With HSE06 on r2SCAN geometries, we obtain for an O atom (bonded to 4 In; 2.63 Å from the defect) at an O vacancy holding one H (charge +1; as H on metal; the missing O was bonded to 3 In; nearest metals In at 2.1 Å, In at 2.1 Å, In at 2.1 Å, Ga at 3.5 Å and In at 3.8 Å) in amorphous In-Ga-Zn oxide (In:Ga:Zn = 3:1:1) (remark: such values missed their lab check; a learned potential made the glass) a ¹⁷O quadrupole coupling C_Q (eQV_zz/h) of -3.42 MHz.
With r2SCAN with semicore states, we obtain for an O atom (bonded to 1 In and 2 Ga at 1.82 to 2.27 Å) in amorphous InGaZnO4 of low density (4.75 g/cm³) (defect-free, quenched sample 5) (remark: such values missed their lab check; a learned potential made the glass) a ¹⁷O quadrupole coupling C_Q (eQV_zz/h) of 4.64 MHz.
With LAK on r2SCAN geometries, we obtain for an O atom (bonded to 3 Ga; 3.35 Å from the defect) at an O vacancy holding two H (charge +2; as one H on metal and a hydroxyl; the missing O was bonded to 3 Ga; nearest metals Ga at 1.8 Å, Ga at 1.9 Å, Ga at 2.4 Å, Ga at 3.1 Å and Ga at 3.5 Å) in Ga2O3 in the amorphous state (remark: such values missed their lab check; a learned potential made the glass) a ¹⁷O quadrupole coupling C_Q (eQV_zz/h) of 5.76 MHz.
Calculations on an O atom (bonded to 2 In and 1 Ga; 3.11 Å from the defect) at an O vacancy holding one H (charge +1; as H on metal; the missing O was bonded to 4 In; nearest metals In at 2.1 Å, In at 2.2 Å, In at 2.3 Å, Ga at 3.3 Å and In at 3.6 Å) in amorphous indium-gallium oxide (1:2 In:Ga) with HSE06 on r2SCAN geometries (remark: such values missed their lab check; a learned potential made the glass) yield a ¹⁷O quadrupole coupling C_Q (eQV_zz/h) of 6.19 MHz.
With DFT (r2SCAN), we obtain for an O atom (bonded to 1 In and 3 Zn; 2.87 Å from the defect) at interstitial H (charge -1; as a hydroxyl; nearest metals Zn at 2.0 Å, Zn at 2.2 Å, Zn at 2.6 Å, In at 2.6 Å and Zn at 2.7 Å) in amorphous indium-zinc oxide (1:3 In:Zn) (remark: such values missed their lab check; a learned potential made the glass; it may ionize in a larger cell; metals trap two of the electrons, and in HSE06 such forms are almost never as stable as charge +1) a ¹⁷O quadrupole coupling C_Q (eQV_zz/h) of 3.11 MHz and an EFG tensor asymmetry of 0.51.
With DFT (r2SCAN), we obtain for an O atom (bonded to 4 Zn; 3.61 Å from the defect) (the higher in coupling of 2 such) at interstitial H (charge +1; as a hydroxyl; nearest metals Zn at 2.3 Å, Zn at 2.4 Å, Zn at 2.4 Å, Zn at 2.6 Å and Zn at 2.7 Å) in amorphous 1:1:4 indium-gallium-zinc oxide (remark: such values missed their lab check; a learned potential made the glass; includes a lasting rearrangement of the glass) a ¹⁷O quadrupole coupling C_Q (eQV_zz/h) of 2.15 MHz and an EFG tensor asymmetry of 0.71.
With LAK on r2SCAN geometries, we obtain for an O atom (bonded to 3 In and 1 Zn; 3.98 Å from the defect) at interstitial H (charge +1; as a hydroxyl; nearest metals Zn at 2.5 Å, Zn at 2.6 Å, In at 2.8 Å, Zn at 2.8 Å and Zn at 2.9 Å) in amorphous 1:1:2 indium-gallium-zinc oxide (remark: such values missed their lab check; a learned potential made the glass) a ¹⁷O quadrupole coupling C_Q (eQV_zz/h) of -2.40 MHz.
Calculations on an O atom (bonded to 2 In, 1 Ga and 1 Zn at 1.90 to 2.47 Å) in amorphous 1:2:1 indium-gallium-zinc oxide (melt-quench model no. 3, without defects) with LAK on r2SCAN geometries (remark: such values missed their lab check; a learned potential made the glass) yield a ¹⁷O quadrupole coupling C_Q (eQV_zz/h) of 2.16 MHz.
Calculations on an O atom (bonded to 3 In; to 4 In without the defect; 3.17 Å from the defect) at an O vacancy (charge 0; the missing O was bonded to 3 In; nearest metals In at 1.8 Å, In at 2.3 Å, In at 2.3 Å, In at 3.1 Å and In at 3.6 Å) in amorphous 10:1:1 indium-gallium-zinc oxide with LAK on r2SCAN geometries (remark: such values missed their lab check; a learned potential made the glass; it may ionize in a larger cell) yield a ¹⁷O quadrupole coupling C_Q (eQV_zz/h) of 2.37 MHz.
With DFT (r2SCAN), we obtain for an O atom (bonded to 3 Ga; 3.00 Å from the defect) at an O vacancy holding one H (charge +1; as H on metal; the missing O was bonded to 1 In and 2 Ga; nearest metals Ga at 1.7 Å, In at 2.2 Å, Ga at 2.4 Å, Ga at 2.7 Å and Ga at 3.5 Å) in amorphous indium-gallium oxide (3:1 In:Ga) (remark: such values missed their lab check; a learned potential made the glass) a ¹⁷O quadrupole coupling C_Q (eQV_zz/h) of 7.13 MHz and an EFG tensor asymmetry of 0.36.
With DFT (r2SCAN), we obtain for an O atom (neighbours Zn at 2.07 Å (which has 5 O), In at 2.10 Å (4 O), In at 2.21 Å (5 O), In at 2.22 Å (5 O); 3.75 Å from the defect) at interstitial H (charge -1; as H on metal; nearest metals In at 1.9 Å, In at 1.9 Å, Zn at 2.8 Å, Zn at 2.9 Å and In at 3.1 Å) in amorphous indium-zinc oxide (5:1 In:Zn) (remark: such values missed their lab check; a learned potential made the glass; usually not the lowest form at this charge; includes a lasting rearrangement of the glass) a ¹⁷O quadrupole coupling C_Q (eQV_zz/h) of 2.02 MHz and an EFG tensor asymmetry of 0.17.
Calculations on an O atom (bonded to 4 In; 3.47 Å from the defect) at interstitial H (charge +1; as a hydroxyl; nearest metals In at 2.5 Å, In at 2.6 Å, In at 2.9 Å, In at 3.1 Å and In at 3.3 Å) in In2O3 in the amorphous state with DFT (r2SCAN) (remark: such values missed their lab check; a learned potential made the glass; the structure isn't a minimum in HSE06) yield a ¹⁷O quadrupole coupling C_Q (eQV_zz/h) of 3.51 MHz and an EFG tensor asymmetry of 0.31.
With LAK on r2SCAN geometries, we obtain for an O atom (bonded to 1 In and 2 Ga; 3.11 Å from the defect) at interstitial H (charge -1; as a hydroxyl; nearest metals Ga at 2.4 Å, Zn at 2.6 Å, In at 2.7 Å, Ga at 2.8 Å and In at 2.9 Å) in amorphous 3:2:1 indium-gallium-zinc oxide (remark: such values missed their lab check; a learned potential made the glass; it may ionize in a larger cell; metals trap two of the electrons, and in HSE06 such forms are almost never as stable as charge +1) a ¹⁷O quadrupole coupling C_Q (eQV_zz/h) of 3.47 MHz.
With LAK on r2SCAN geometries, we obtain for an O atom (of a hydroxyl; neighbours Ga at 2.05 Å (which has 5 O), Zn at 2.09 Å (4 O), Zn at 2.30 Å (5 O); H at 0.971 Å; 0.97 Å from the defect) at interstitial H (charge -1; as a hydroxyl; nearest metals Zn at 2.4 Å, Zn at 2.5 Å, Ga at 2.5 Å, Zn at 2.8 Å and In at 3.1 Å) in amorphous 1:3:2 indium-gallium-zinc oxide (remark: such values missed their lab check; a learned potential made the glass; metals trap two of the electrons, and in HSE06 such forms are almost never as stable as charge +1; includes a lasting rearrangement of the glass) a ¹⁷O quadrupole coupling C_Q (eQV_zz/h) of -6.30 MHz and an EFG tensor asymmetry of 0.24.
With DFT (r2SCAN), we obtain for an O atom (bonded to 1 In and 2 Ga; 1.64 Å from the defect) at interstitial H (charge +1; as a hydroxyl; nearest metals Ga at 2.3 Å, Ga at 2.3 Å, Ga at 2.5 Å, Ga at 2.9 Å and In at 3.2 Å) in amorphous indium-gallium oxide (1:1 In:Ga) (remark: such values missed their lab check; a learned potential made the glass) a ¹⁷O quadrupole coupling C_Q (eQV_zz/h) of -4.79 MHz and an EFG tensor asymmetry of 0.87.
With HSE06 on r2SCAN geometries, we obtain for an O atom (bonded to 2 Ga and 1 Zn; 2.78 Å from the defect) at interstitial H (charge -1; as H on metal; nearest metals Ga at 1.6 Å, In at 2.4 Å, Zn at 2.9 Å, Ga at 2.9 Å and Ga at 3.0 Å) in amorphous In-Ga-Zn oxide (In:Ga:Zn = 1:3:6) (remark: such values missed their lab check; a learned potential made the glass; usually not the lowest form at this charge) a ¹⁷O quadrupole coupling C_Q (eQV_zz/h) of 5.58 MHz.